compound & method & remark & E$_{ads}$ (vs. isolated atom, negative = bound) [eV] \\
\hline
single Ru adatom on Pt(111) with both in-plane lattice constants reduced by 3% & r²SCAN+rVV10 & this method missed its lab check on metal adatoms; the program warned about an electronic state & -4.562 \\
a single Y adatom on Ir(100) & DFT-PBEsol & the same calculation in r2SCAN+rVV10 missed its lab check on metal adatoms & -7.851 \\